Simulation summary

formula; space group; system; functional; average bond length from Al to its 8 closest atoms [angstrom]
orthorhombic Ir2Rh4Al3Ga3; No. 47; (1+1) SL; DFT-r2SCAN; 2.589